Computed values

## diffusion of the interstitial H along the Σ13 (510)[001] symmetric tilt grain boundary in rock-salt TiN
r2SCAN results
remark: not checked against measurements
segregation energy of the defect from the TiN lattice interior (negative = trapped at the boundary): -3.08 eV